Calculated properties

compound; theory; remark; distance to the nearest Ga atom (at the easiest hop's saddle) [Å]; height above the clean surface's outermost atom (at the easiest hop's saddle) [Å]; Bader charge (at the easiest hop's saddle) [e]; magnitude of its Hirshfeld spin moment (at the easiest hop's saddle) [μB]
a single W adatom on Ta(110) with Ga in a quarter of its top layer; r2SCAN+rVV10; the added element's arrangement is assumed; 2.41; 1.16; -0.50; 0.00